| crystal | symmetry | case | method | remark | result |
|---|---|---|---|---|---|
| hexagonal tantalum diboride | - | tantalum-site niobium, 1 out of 8 | optB86b-vdW | - | substitution energy -0.3 eV |
| V₃W₂Mo₃(100) surface | Immm | slab thickness = 7.7 Å | DFT-HSE06 | - | calculated band gap 0.0 eV |
| Ba₂Ti₃Se₈(110) surface | C2/m | slab thickness = 13.2 Å | DFT-HSE06 | - | electron affinity 3.4 eV |
| Hf₃RuZn₂(110) surface | P4/mmm | slab thickness = 9.1 Å | MACE-MPA-0 (machine-learned potential) | - | surface energy 1.7 J/m² |
| calcium diiodide (CaI₂) | - | iodine-site selenium in a sheet, 1 out of 24 | DFT-PBEsol | - | ionization potential 6.5 eV |
| Ga₆AlN₃P₄ | R3m | neutral nitrogen monovacancy (site 2 of 3), 56-atom supercell | DFT-HSE06 | - | calculated gap between filled and empty levels 0.000 eV |
| wurtzite boron monophosphide(10-10) surface | P6₃mc | slab thickness = 11.0 Å | DFT (LDA) | - | ionization potential 5.2 eV |
| Al7P3As4 | R3m | neutral As vacancy (site 4 of 4), 42-atom cell, from the pure elements | DFT (LDA) | doubtful: it includes the strain energy of another functional's geometry | defect formation energy 4.1 eV |
| BaCuAs | I41md | (100) surface, 8.8 Å film | optPBE-vdW | - | work function 3.0 eV |
| Sr₂CaAl₉ | R-3m | neutral aluminum monovacancy (site 1 of 3), 48-atom supercell | DFT-r2SCAN | - | mean outward shift of the defect site's first shell of neighbours 0.050 Å; largest shift of a host atom 0.085 Å |
| VCo₂Si₃(11-20) surface | R3m | slab thickness = 5.6 Å | DFT-HSE06 | - | calculated band gap 0.0 eV |
| Al11InSb12 | Cm | - | DFT-r2SCAN | doubtful: it includes the strain energy of another functional's geometry | energy of formation 0.1 eV per atom |